First-principles data

Compound; System; Functional; Remark; Integrated spin density summed over all Cu sites [electrons]; Integrated spin density summed over all Hf sites [electrons]; Integrated spin density summed over all N sites [electrons]; Integrated spin density summed over all O sites [electrons]
baddeleyite-type HfO₂; Cuᵢ-N(O) pair, S = 1/2 center of charge -1 and roughly C1 symmetry, on the O site coordinated by 4 Hf at 2.20 Å on average; PBEsol on HSE06 geometries; this charge is never the stable one; 0.25; 0.38; 0.01; 0.36